{"compound": "amorphous SiO2 with 4.1 OH per nm²", "system": "etch step (*O)Si(OH)3 + H2O(g) → *OH + Si(OH)4(g) (H2O breaking the last Si-O back bond; once the site has reacted with 2 H2O), at the Si that starts bonded to O at 1.61, O at 1.61, O at 1.63 and O at 1.65 Å, whose 1.63 Å bond breaks, 1.45 nm² cell", "method": "transition-state theory on HSE06-D3(BJ)//r2SCAN+rVV10", "remark": "r2SCAN+rVV10 missed its lab check on barriers; one patch of a glass that a learned potential made; one site of one small amorphous model; the surface is metastable, as it has a lower form", "log₁₀[r(1 Torr, 250 °C)/s⁻¹] for reaction from the gas phase (r per free site)": -7.4, "log₁₀[r(1 Torr, 600 °C)/s⁻¹] for reaction from the gas phase (r per free site)": -3.6, "log10 of the forward rate constant (s⁻¹) at 25 °C, starting from the adsorbed reactant": -14.8, "log10 of the forward rate constant (s⁻¹) at 250 °C, starting from the adsorbed reactant": -3.4, "log10 of the forward rate constant (s⁻¹) at 600 °C, starting from the adsorbed reactant": 2.5}
{"compound": "H:Si(110) surface", "system": "reaction SnCl2(g) + H* → SnHCl2* (insertion in a surface bond) at a surface Si atom, slab area 1.25 nm² per cell", "method": "transition-state theory on RPBE//r2SCAN+rVV10", "remark": "not checked against measurements", "log10 of the pseudo-first-order rate constant (s⁻¹) for reaction of a free site with the gas at 1 Torr and 400 °C": -13.5, "log10 of the pseudo-first-order rate constant (s⁻¹) for reaction of a free site with the gas at 1 Torr and 600 °C": -10.1, "log10 of the pseudo-first-order rate constant (s⁻¹) for reaction of a free site with the gas at 1 Torr and 800 °C": -7.8, "log10 of the pseudo-first-order rate constant (s⁻¹) for reaction of a free site with the gas at 1 Torr and 1000 °C": -6.3}
{"compound": "Cl-terminated Si(001)-(2×1)", "system": "reaction GeH4(g) + Cl* → GeH3* + HCl(g) (exchange with a surface group; the two bonds swap partners) at a surface Ge atom next to Ge, periodic surface cell, 2.36 nm²", "method": "transition-state theory on ωB97M-V//r2SCAN+rVV10", "remark": "not checked against measurements", "log10 of the gas-surface reaction rate in s⁻¹ per free site at a reactant gas pressure of 1 Torr and 400 °C": -8.0, "log10 of the gas-surface reaction rate in s⁻¹ per free site at a reactant gas pressure of 1 Torr and 600 °C": -5.4, "log10 of the gas-surface reaction rate in s⁻¹ per free site at a reactant gas pressure of 1 Torr and 800 °C": -3.7, "log10 of the gas-surface reaction rate in s⁻¹ per free site at a reactant gas pressure of 1 Torr and 1000 °C": -2.5}